DFT results

rev-vdW-DF2 predicts that BuPO3H2 adsorbed on Mo(110), with half a layer of O in threefold hollows (2×1) (coverage 0.55 per nm², intact) (remark: at best metastable, as a reacted form is lower in r2SCAN+rVV10) has a shortest bond from adsorbate O to surface Mo of 2.18 Å.